First-principles data

Crystal	Space group	Case	Theory	Remark	Result	observed
Sr$_3$Cu$_2$In$_4$	C2/m	(110) surface, t$_{film}$ = 17.2 Å	DFT-r2SCAN	doubtful: the cells may differ in a second way, such as a distortion that only some of them made, so their differences needn't come from the stated change	electronic density of states near the Fermi level (within about 0.2 eV) 0.611 states/eV per atom	-
Ba2Cu2CoO2SeS	Cmmm	-	DFT-HSE06	doubtful: the cells may be in different spin or electronic states, so their differences needn't come from the stated change	calculated E$_g$ 1.08 eV	-
chalcopyrite cadmium silicon arsenide	I$\bar{4}$2d	substitutional Sc on the Cd site, substituted fraction x = 1/8	DFT-HSE06	-	substitutional energy -0.44 eV	-
Fe$_3$CoPtNi$_3$	P4mm	substitutional Pd on the Ni site (next to 4 Fe, 4 Ni and 4 Pt), substituted fraction x = 1/12	DFT-r2SCAN	-	substitutional energy 0.31 eV	-
BaAl$_2$Te$_4$	P4/nbm	(100) surface, t$_{film}$ = 16.9 Å	HISS	-	IP 6.31 eV	-
MgNi3	P-4m2	-	HISS	-	electronic density of states near the Fermi level (within about 0.4 eV) 0.562 states/eV per atom	-
TiIr$_3$	P6$_3$/mmc	(0001) surface, t$_{film}$ = 8.8 Å	SG4	-	electronic density of states near the Fermi level (within about 0.2 eV) 1.254 states/eV per atom	-
Rb$_8$Na$_4$Bi$_3$As	Imm2	-	DFT-r2SCAN	-	longitudinal wave speed c$_L$ in a polycrystal 2.515 km s⁻¹; shear sound speed (polycrystalline) 1.455 km s⁻¹; elastic Debye temperature θ$_D$ 138.7 K	-
Au$_2$AgZn$_4$	R$\bar{3}$m	(0001) surface, t$_{film}$ = 13.8 Å	DFT-HSE06	doubtful	work function Φ 4.08 eV	-
Sc$_3$Ru$_3$Ge$_2$Si	P$\bar{6}$2m	-	SevenNet-0 (machine-learned potential)	-	K$_0$ 152 GPa	-
ilmenite-type LN	-	substitutional Pd on the Li site, substituted fraction x = 1/8	DFT-HSE06	doubtful	calculated maximum gap around the Fermi energy 1.912 eV	undoped LiNbO3 (R3c): band gap 4.0 eV (approximate)
Zr$_6$VGa$_2$	-	(10$\bar{1}$0) thin film, film thickness ~13 Å, plane indexed on the ordered lattice	DFT-HSE06	-	work function Φ 3.57 eV	-
Mn$_2$Rh$_4$AlSi	P4/mmm	-	SOGGA	doubtful: it includes the strain energy of another functional's geometry	E$_{mix}$ (ref. MnRh$_2$Al and MnRh$_2$Si, both Fm$\bar{3}$m) -28.70 meV atom⁻¹	-
ordered Ta$_{0.6}$Nb$_{0.4}$W	P2/m	neutral W-on-Ta antisite defect (next to 1 Nb, 3 Ta and 4 W), vs. pure elements, 40 atoms/cell	DFT-r2SCAN	-	E$_{form}$ -0.17 eV	-
Pb3O4	P42/mbc	Y substituting for Pb (6-fold site), 1 in 12	DFT-HSE06	-	calculated maximum gap around the Fermi energy 2.071 eV; calculated energy gap between occupied and unoccupied states 0.000 eV	undoped Pb3O4 (red lead, P42/mbc): band gap 2.14 eV
Ge$_2$Sb$_2$Se$_5$	P$\bar{3}$m1	free-standing 2D crystal, 1L	rev-vdW-DF2	-	electron affinity (EA) 4.87 eV	-